At the rev-vdW-DF2 level, SiH2I2(ads) → SiHI2(ads) + H(ads) on Ni-terminated δ-Ni2Si(100) (axes b < a < c), Cl-precovered at 5.7 nm⁻² (slab cell with a surface area of 1.05 nm²) (remark: this method missed its lab check on clean surfaces' barriers) shows a transition-state energy relative to the separately adsorbed products of 0.76 eV, an apparent activation energy relative to the gas-phase reactant of -1.34 eV and a transition-state destabilisation relative to the clean surface, both energies referenced to the gas (positive = less stable) of 1.12 eV.
At the RPBE//rev-vdW-DF2 level, the reaction C2H2* → 2 CH* on Al-terminated θ-CuAl2(001) precovered with 5.5 N per nm² (slab cell with a surface area of 1.46 nm²) (remark: the surface itself rearranges; the barrier may be too high, as the path starts above the reactants' lowest state; the layer rearranges into a higher form than its reference, and a lower one may exist) shows a transition-state energy relative to the separately adsorbed products of 1.83 eV.
At the RPBE//rev-vdW-DF2 level, the elementary step CH3(ads) → CH2(ads) + H(ads) on NiSi(111) terminated by both Ni and Si, at CH3 precoverage of 5.2 nm⁻² (slab cell with a surface area of 1.16 nm²) (remark: the layer rearranges into a higher form than its reference, and a lower one may exist) shows a transition-state energy relative to the separately adsorbed products of 0.40 eV.
According to optB88-vdW//rev-vdW-DF2, the reaction SiH3Cl* → SiH2Cl* + H* on Si-terminated MnP-type RhSi(011) (axes b < a < c) precovered with 4.4 PF3 per nm² (slab cell with a surface area of 1.58 nm²) (remark: the same calculation in rev-vdW-DF2 missed its lab check on clean surfaces' barriers) has a transition-state energy relative to the separately adsorbed products of 0.66 eV.
According to rev-vdW-DF2, the reaction CCO* → C2* + O* on Mo(321) precovered with 18.9 O per nm² (1.11 nm² cell) (remark: this method missed its lab check on clean surfaces' barriers; the surface itself rearranges; the layer rearranges into a higher form than its reference, and a lower one may exist; an adsorbed state may be short-lived; the layer has a lower arrangement that the search missed; the barrier may be too high, as the path starts above the reactants' lowest state; counts from the reactant's rearranged layer; the top may be too high, as its layer is in a higher form than the reactant's; may include a further rebuilding of the surface) has a transition-state energy relative to the separately adsorbed products of 2.55 eV.
At the rev-vdW-DF2 level, H2* → 2 H* on Al-terminated Al3Ta(110) at 6.5 I nm⁻² precoverage (slab cell with a surface area of 1.4 nm²) (remark: this method missed its lab check on clean surfaces' barriers; the surface itself rearranges; the layer rearranges into a lower form than its reference; the layer has a lower arrangement that the search missed; the layer rearranges into a higher form than its reference, and a lower one may exist; the saddle is mainly another motion than the bond's breaking) shows a transition-state energy relative to the separately adsorbed products of 1.07 eV.
According to r²SCAN+rVV10//rev-vdW-DF2, the reaction Si2H6* → 2 SiH3* on Si-terminated NbSi2(10-12) precovered with 6.5 Br per nm² (1.53 nm² cell) (remark: the same calculation in rev-vdW-DF2 missed its lab check on clean surfaces' barriers; the surface itself rearranges; the layer rearranges into a higher form than its reference, and a lower one may exist; only an estimate, as no saddle converged) has a transition-state energy relative to the separately adsorbed products of 1.98 eV and an apparent activation energy relative to the gas-phase reactant of 1.46 eV.
At the rev-vdW-DF2 level, the reaction HCOOH* + O* → HCOO* + OH* on Ru(10-15) precovered with 8.9 O per nm² (1.35 nm² cell) (remark: this method missed its lab check on clean surfaces' barriers; the layer rearranges into a higher form than its reference, and a lower one may exist; the search may have missed a lower arrangement of the layer; the top lies below the separated reactants or products) shows a transition-state energy relative to the separately adsorbed products of 0.80 eV and a transition-state destabilisation relative to the clean surface, both energies referenced to the gas (positive = less stable) of 1.17 eV.
At the RPBE//rev-vdW-DF2 level, dissociation of adsorbed SiHCl3 into SiHCl2* and Cl* on Si-terminated CoSi2(111) bearing 3.6 CO per nm² (slab cell with a surface area of 1.12 nm²) shows a transition-state energy relative to the separately adsorbed products of 1.59 eV, an apparent activation energy relative to the gas-phase reactant of 1.83 eV and a transition-state destabilisation relative to the clean surface, both energies referenced to the gas (positive = less stable) of 0.29 eV.
At the RPBE//rev-vdW-DF2 level, dissociation of adsorbed Si3H8 into SiH3SiH2SiH2* and H* on Si-terminated WSi2(112) (tetragonal phase) bearing 4.8 CH3 per nm² (slab cell with a surface area of 1.24 nm²) shows a transition-state energy relative to the separately adsorbed products of 0.50 eV, an apparent activation energy relative to the gas-phase reactant of 1.64 eV and a transition-state destabilisation relative to the clean surface, both energies referenced to the gas (positive = less stable) of 0.94 eV.
At the optB88-vdW//rev-vdW-DF2 level, the reaction TaCl* → Ta* + Cl* on Si-terminated TaSi2(10-12) precovered with 15.7 Si per nm² (1.53 nm² cell) (remark: the same calculation in rev-vdW-DF2 missed its lab check on clean surfaces' barriers; the surface itself rearranges; the layer rearranges into a lower form than its reference; an adsorbed state may be short-lived; the layer has a lower arrangement that the search missed; the layer rearranges into a higher form than its reference, and a lower one may exist; the layer is metastable; only an estimate, as no saddle converged) shows a transition-state energy relative to the separately adsorbed products of 0.47 eV.
At the RPBE//rev-vdW-DF2 level, Si3H8(ad) → SiH3SiHSiH3(ad) + H(ad) on RuSi(110) (CsCl prototype, Ru/Si-terminated) with CO precoverage 6.2 nm⁻² (slab cell with a surface area of 0.97 nm²) (remark: an adsorbed state may be short-lived; the barrier may be too high, as the path starts above the reactants' lowest state) shows a transition-state energy relative to the separately adsorbed products of 0.91 eV.
At the RPBE//rev-vdW-DF2 level, SiCl4(ads) → SiCl3(ads) + Cl(ads) on NiSi2(111) (Si termination, Ni precoverage 15.6 nm⁻²) (slab cell with a surface area of 1.15 nm²) (remark: DFT didn't follow the whole path) shows a transition-state energy relative to the separately adsorbed products of 1.22 eV and an apparent activation energy relative to the gas-phase reactant of 0.57 eV.
According to RPBE//rev-vdW-DF2, the transfer of one hydrogen atom from SiH3Cl* to the surface, leaving SiH2Cl*, on CoSi(100) (Co/Si-terminated, 3.4 preadsorbed CO/nm²) (slab cell with a surface area of 1.17 nm²) has a transition-state energy relative to the separately adsorbed products of 0.37 eV and an apparent activation energy relative to the gas-phase reactant of -0.44 eV.
According to optB88-vdW//rev-vdW-DF2, the Langmuir–Hinshelwood step N2H4* + F* → NH2NH* + HF* on the (111) surface of Rh precovered with 9.9 F per nm² (slab cell with a surface area of 1.01 nm²) (remark: the same calculation in rev-vdW-DF2 missed its lab check on clean surfaces' barriers; an adsorbed state may be short-lived) has a transition-state energy relative to the separately adsorbed products of 0.72 eV.
At the rev-vdW-DF2 level, the elementary step SiH3* → SiH2* + H* on the Si-precovered (15.3 per nm²) Si-terminated IrSi(011) surface, axes b < a < c (slab cell with a surface area of 1.57 nm²) (remark: this method missed its lab check on clean surfaces' barriers; the surface itself rearranges; the layer is metastable) shows a transition-state energy relative to the separately adsorbed products of 1.47 eV.